Simulation summary

AlCuNi₂ (space group P4/mmm)
functional: DFT-LDA
average DOS within approximately ±0.2 eV of the Fermi level: 0.262 states/eV per atom
average vF: 4.428 10⁵ m/s

GaPdNiY₂ (space group Imm2)
functional: r2SCAN meta-GGA
average DOS within approximately ±0.2 eV of the Fermi level: 0.597 states/eV per atom

Pt₂YGe₂ (space group P4/nmm), at 9 GPa
functional: GGA-PBEsol
average DOS within approximately ±0.2 eV of the Fermi level: 0.450 states/eV per atom

Ba4Zn3Al (space group Pmm2), +2.25% shear strain between [100] and [001]
functional: r2SCAN meta-GGA
average DOS within approximately ±0.2 eV of the Fermi level: 0.707 states/eV per atom
strain energy: 0.321 meV atom⁻¹
shear component of the stress tensor: 0.157 GPa